{"formula": "wurtzite Al0.75Sc0.25N with Mg on 12.5% of the cation sites and compensating vacancies on 4.17% of the N sites", "case": "stress-free, one quasi-random Al30Sc12Mg6N46 cell", "xc": "HSE06", "static dielectric constant perpendicular to c at fixed strain": 9.12, "ε_33^S (static)": 13.28}
{"formula": "wurtzite Al0.67Sc0.33N with B on 16.7% of the cation sites", "case": "stress-free, one quasi-random Al24Sc16B8N48 cell", "xc": "LDA", "static dielectric constant perpendicular to c at fixed strain": 11.52, "ε_33^S (static)": 17.72}
{"formula": "silicon-doped wurtzite Al0.75Sc0.25N (12.5% of the cation sites) with 4.17% compensating cation vacancies", "case": "stress-free, one quasi-random Al28Sc12Si6N48 cell", "xc": "HSE06", "static dielectric constant perpendicular to c at fixed strain": 9.30, "ε_33^S (static)": 13.47}
{"formula": "wurtzite GaN with Lu on 8.33% of the cation sites", "case": "(0001) film at +1% biaxial strain, one quasi-random Ga44Lu4N48 cell", "xc": "r²SCAN+rVV10", "remark": "not checked against measurements", "static dielectric constant perpendicular to c at fixed strain": 10.11, "ε_33^S (static)": 11.37}
{"formula": "Be and Ge co-doped wurtzite AlN (12.5% and 12.5% of cation sites, respectively)", "case": "stress-free, one quasi-random Al36Be6Ge6N48 cell", "xc": "HSE06", "static dielectric constant perpendicular to c at fixed strain": 8.48, "ε_33^S (static)": 9.89}
{"formula": "wurtzite Al0.75Sc0.25N doped with 12.5% B on the cation sites", "case": "stress-free, one quasi-random Al30Sc12B6N48 cell", "xc": "r²SCAN+rVV10", "static dielectric constant perpendicular to c at fixed strain": 10.60, "ε_33^S (static)": 14.00}
{"formula": "wurtzite-phase GaN in which 4.17% vacancies on the cation sublattice are compensated by 4.17% vacancies on the nitrogen sublattice", "case": "stress-free, Ga46N46 cell", "xc": "HSE06", "static dielectric constant perpendicular to c at fixed strain": 9.15, "ε_33^S (static)": 12.01}
{"formula": "wurtzite Al0.67Sc0.33N with Zn on 8.33% of the cation sites and Ti on 8.33% of the cation sites", "case": "stress-free, one quasi-random Al24Sc16Ti4Zn4N48 cell", "xc": "r²SCAN+rVV10", "static dielectric constant perpendicular to c at fixed strain": 10.41, "ε_33^S (static)": 15.93}
{"formula": "wurtzite ZnO doped with 50% Mg on the cation sites", "case": "(0001) film at -3% biaxial strain, one quasi-random Zn24Mg24O48 cell", "xc": "r2SCAN", "remark": "not checked against measurements", "static dielectric constant perpendicular to c at fixed strain": 6.48, "ε_33^S (static)": 7.13}
{"formula": "wurtzite Al0.67Sc0.33N with Y on 8.33% of the cation sites", "case": "(0001) film at +3% biaxial strain, one quasi-random Al28Sc16Y4N48 cell", "xc": "PBEsol", "remark": "not checked against measurements", "static dielectric constant perpendicular to c at fixed strain": 11.12, "ε_33^S (static)": 20.51}
{"formula": "hafnium-doped wurtzite ZnO (2.08% of the cation sites) with 2.08% compensating cation vacancies", "case": "stress-free, one quasi-random Zn46HfO48 cell", "xc": "HSE06", "remark": "not checked against measurements", "static dielectric constant perpendicular to c at fixed strain": 8.28, "ε_33^S (static)": 9.79}
{"formula": "wurtzite Ga0.75Sc0.25N doped with 16.7% Lu on the cation sites", "case": "stress-free, one quasi-random Ga28Sc12Lu8N48 cell", "xc": "HSE06", "remark": "not checked against measurements", "static dielectric constant perpendicular to c at fixed strain": 10.48, "ε_33^S (static)": 14.05}
{"formula": "Zn and Si co-doped wurtzite AlN (16.7% and 16.7% of cation sites, respectively)", "case": "(0001) film at +3% biaxial strain, one quasi-random Al32Zn8Si8N48 cell", "xc": "r2SCAN", "remark": "not checked against measurements", "static dielectric constant perpendicular to c at fixed strain": 9.46, "ε_33^S (static)": 10.23}
{"formula": "(Mg, Zr)-codoped wurtzite AlN (12.5% and 12.5% of cation sites, respectively) with alternating doped and undoped basal planes", "case": "stress-free, Al36Mg6Zr6N48 cell", "xc": "PBEsol", "static dielectric constant perpendicular to c at fixed strain": 9.75, "ε_33^S (static)": 11.72}
{"formula": "wurtzite Al0.75Sc0.25N doped with 8.33% Y on the cation sites", "case": "(0001) film at +1% biaxial strain, one quasi-random Al32Sc12Y4N48 cell", "xc": "PBEsol", "remark": "not checked against measurements", "static dielectric constant perpendicular to c at fixed strain": 10.40, "ε_33^S (static)": 15.10}
{"formula": "Li and Ta co-doped wurtzite AlN (16.7% and 16.7% of cation sites, respectively)", "case": "stress-free, one quasi-random Al32Li8Ta8N48 cell", "xc": "LDA", "static dielectric constant perpendicular to c at fixed strain": 10.79, "ε_33^S (static)": 31.23}
{"formula": "wurtzite AlN with Lu on 41.7% of the cation sites", "case": "stress-free, one quasi-random Al28Lu20N48 cell", "xc": "HSE06", "static dielectric constant perpendicular to c at fixed strain": 9.52, "ε_33^S (static)": 12.56}
{"formula": "Mg and Hf co-doped wurtzite GaN (25% and 25% of cation sites, respectively)", "case": "stress-free, one quasi-random Ga24Mg12Hf12N48 cell", "xc": "PBEsol", "remark": "not checked against measurements", "static dielectric constant perpendicular to c at fixed strain": 10.88, "ε_33^S (static)": 14.45}
{"formula": "wurtzite GaN with Li on 8.33% of the cation sites and Nb on 8.33% of the cation sites", "case": "stress-free, one quasi-random Ga40Li4Nb4N48 cell", "xc": "r2SCAN", "remark": "not checked against measurements", "static dielectric constant perpendicular to c at fixed strain": 11.22, "ε_33^S (static)": 16.29}
{"formula": "wurtzite Al0.67Sc0.33N with Zn on 4.17% of the cation sites and Si on 4.17% of the cation sites", "case": "stress-free, one quasi-random Al28Sc16Si2Zn2N48 cell", "xc": "HSE06", "static dielectric constant perpendicular to c at fixed strain": 9.41, "ε_33^S (static)": 13.01}
{"formula": "wurtzite Al0.83Sc0.17N doped with 4.17% Lu on the cation sites", "case": "stress-free, one quasi-random Al38Sc8Lu2N48 cell", "xc": "r²SCAN+rVV10", "static dielectric constant perpendicular to c at fixed strain": 8.84, "ε_33^S (static)": 11.13}
{"formula": "wurtzite AlN doped with 8.33% Sc on the cation sites", "case": "(0001) film at 0% biaxial strain, one quasi-random Al44Sc4N48 cell", "xc": "r2SCAN", "remark": "not checked against measurements", "static dielectric constant perpendicular to c at fixed strain": 8.21, "ε_33^S (static)": 10.01}
{"formula": "zirconium-doped wurtzite GaN (12.5% of the cation sites) with 4.17% compensating cation vacancies", "case": "stress-free, one quasi-random Ga40Zr6N48 cell", "xc": "LDA", "remark": "not checked against measurements", "static dielectric constant perpendicular to c at fixed strain": 10.71, "ε_33^S (static)": 15.18}
{"formula": "wurtzite Al0.75Sc0.25N with La on 2.08% of the cation sites", "case": "stress-free, one quasi-random Al35Sc12LaN48 cell", "xc": "r²SCAN+rVV10", "static dielectric constant perpendicular to c at fixed strain": 9.51, "ε_33^S (static)": 12.56}
{"formula": "Zn and Hf co-doped wurtzite AlN (16.7% and 16.7% of cation sites, respectively)", "case": "(0001) film at +3% biaxial strain, one quasi-random Al32Zn8Hf8N48 cell", "xc": "LDA", "remark": "not checked against measurements", "static dielectric constant perpendicular to c at fixed strain": 10.41, "ε_33^S (static)": 15.84}
{"formula": "wurtzite ZnO with Be on 25% of the cation sites", "case": "(0001) film at -3% biaxial strain, one quasi-random Zn36Be12O48 cell", "xc": "PBEsol", "remark": "not checked against measurements", "static dielectric constant perpendicular to c at fixed strain": 8.59, "ε_33^S (static)": 10.64}
{"formula": "Mg and Zr co-doped wurtzite GaN (8.33% and 8.33% of cation sites, respectively)", "case": "stress-free, one quasi-random Ga40Mg4Zr4N48 cell", "xc": "r2SCAN", "remark": "not checked against measurements", "static dielectric constant perpendicular to c at fixed strain": 10.22, "ε_33^S (static)": 12.40}
{"formula": "wurtzite AlN with Si on 4.17% of the cation sites and C on 4.17% of the anion sites", "case": "stress-free, one quasi-random Al46Si2C2N46 cell", "xc": "r²SCAN+rVV10", "static dielectric constant perpendicular to c at fixed strain": 7.92, "ε_33^S (static)": 9.39}
{"formula": "wurtzite AlN with La on 16.7% of the cation sites", "case": "(0001) film at +1% biaxial strain, one quasi-random Al40La8N48 cell", "xc": "LDA", "remark": "not checked against measurements", "static dielectric constant perpendicular to c at fixed strain": 11.86, "ε_33^S (static)": 13.86}
{"formula": "hexagonal wurtzite AlN", "case": "(0001) film at +3% biaxial strain", "xc": "LDA", "remark": "not checked against measurements", "static dielectric constant perpendicular to c at fixed strain": 8.60, "ε_33^S (static)": 10.27}
{"formula": "Be and Sn co-doped wurtzite GaN (12.5% and 12.5% of cation sites, respectively)", "case": "stress-free, one quasi-random Ga36Be6Sn6N48 cell", "xc": "HSE06", "remark": "not checked against measurements", "static dielectric constant perpendicular to c at fixed strain": 10.14, "ε_33^S (static)": 11.35}
{"formula": "Mg and Sn co-doped wurtzite GaN (8.33% and 8.33% of cation sites, respectively)", "case": "stress-free, one quasi-random Ga40Mg4Sn4N48 cell", "xc": "r2SCAN", "remark": "not checked against measurements", "static dielectric constant perpendicular to c at fixed strain": 9.95, "ε_33^S (static)": 11.23}